Calculated properties

[HSE06+SOC] C10H16Ag2I4N4 (P-1, triclinic), holes: highest power factor normalised by the relaxation time at room temperature = 5.6 ×10¹⁰ W/(m K² s), highest power factor normalised by the relaxation time at 600 K = 8.1 ×10¹⁰ W/(m K² s), highest power factor normalised by the relaxation time at 900 K = 8.4 ×10¹⁰ W/(m K² s)
[HSE06+SOC] copper barium tin sulfide (BaCu2SnS4) (P3121, trigonal), electrons as charge carriers: highest power factor normalised by the relaxation time at room temperature = 1.8 ×10¹⁰ W/(m K² s), highest power factor normalised by the relaxation time at 600 K = 4.7 ×10¹⁰ W/(m K² s), highest power factor normalised by the relaxation time at 900 K = 7.7 ×10¹⁰ W/(m K² s)
[HSE06+SOC] barium indium niobate (Ba2InNbO6) (Fm-3m, cubic), electrons as charge carriers: highest power factor normalised by the relaxation time at room temperature = 27 ×10¹⁰ W/(m K² s), highest power factor normalised by the relaxation time at 600 K = 42 ×10¹⁰ W/(m K² s), highest power factor normalised by the relaxation time at 900 K = 48 ×10¹⁰ W/(m K² s)
[HSE06+SOC] K2Pb2Ge2O7 (P-3, trigonal), holes: highest power factor normalised by the relaxation time at room temperature = 11 ×10¹⁰ W/(m K² s), highest power factor normalised by the relaxation time at 600 K = 18 ×10¹⁰ W/(m K² s), highest power factor normalised by the relaxation time at 900 K = 21 ×10¹⁰ W/(m K² s)
[r²SCAN+SOC] BaAu2SiS4 (I222, orthorhombic), electrons as charge carriers: highest power factor normalised by the relaxation time at room temperature = 2.4 ×10¹⁰ W/(m K² s), highest power factor normalised by the relaxation time at 600 K = 8.3 ×10¹⁰ W/(m K² s), highest power factor normalised by the relaxation time at 900 K = 17 ×10¹⁰ W/(m K² s)
[r²SCAN+SOC] K3PdH5 (P4/mbm, tetragonal), holes: highest power factor normalised by the relaxation time at room temperature = 4.4 ×10¹⁰ W/(m K² s), highest power factor normalised by the relaxation time at 600 K = 8.8 ×10¹⁰ W/(m K² s), highest power factor normalised by the relaxation time at 900 K = 10 ×10¹⁰ W/(m K² s)
[r²SCAN+SOC] SC16 gallium(III) arsenide, holes (remark: The undoped crystal's own electrons and holes change the coefficient by 10 μV/K or more up to 10¹⁹ per cm³ at 300 K, up to 10¹⁹ at 600 K and up to 10²⁰ at 900 K, and the second set's often at heavier doping and lower temperature too. Those values, of which some even have their sign reversed, hang on the gap, and on giving electrons and holes the same relaxation time. r2SCAN can close a real gap): maximum power factor divided by relaxation time at room temperature with a Seebeck coefficient magnitude of at least 100 μV/K = 3.3 ×10¹⁰ W/(m K² s), maximum power factor divided by relaxation time at 600 K with a Seebeck coefficient magnitude of at least 100 μV/K = 15 ×10¹⁰ W/(m K² s)
[HSE06+SOC] Ca2CdP2 (Cmc21, orthorhombic), holes: maximum power factor divided by relaxation time at room temperature with a Seebeck coefficient magnitude of at least 100 μV/K = 4.6 ×10¹⁰ W/(m K² s)
[HSE06+SOC] PbAl2S4 (Cccm, orthorhombic), holes: highest power factor normalised by the relaxation time at room temperature = 18 ×10¹⁰ W/(m K² s), highest power factor normalised by the relaxation time at 600 K = 36 ×10¹⁰ W/(m K² s), highest power factor normalised by the relaxation time at 900 K = 46 ×10¹⁰ W/(m K² s)
[HSE06+SOC] Zn3GaRhO6 (R3m), holes (remark: The holes are so heavy that they may hop rather than move in bands, which the calculation assumes): highest power factor normalised by the relaxation time at room temperature = 7.7 ×10¹⁰ W/(m K² s), highest power factor normalised by the relaxation time at 600 K = 14 ×10¹⁰ W/(m K² s), highest power factor normalised by the relaxation time at 900 K = 20 ×10¹⁰ W/(m K² s)
[HSE06+SOC] Ca12Al14O33 (I-4), electrons: highest power factor normalised by the relaxation time at room temperature = 3.0 ×10¹⁰ W/(m K² s), highest power factor normalised by the relaxation time at 600 K = 8.2 ×10¹⁰ W/(m K² s), highest power factor normalised by the relaxation time at 900 K = 14 ×10¹⁰ W/(m K² s)
[HSE06+SOC] Ca10(PO4)6Se (P-3, trigonal), holes (remark: The holes are so heavy that they may hop rather than move in bands, which the calculation assumes): highest power factor normalised by the relaxation time at room temperature = 1.5 ×10¹⁰ W/(m K² s), highest power factor normalised by the relaxation time at 600 K = 0.97 ×10¹⁰ W/(m K² s), highest power factor normalised by the relaxation time at 900 K = 0.78 ×10¹⁰ W/(m K² s)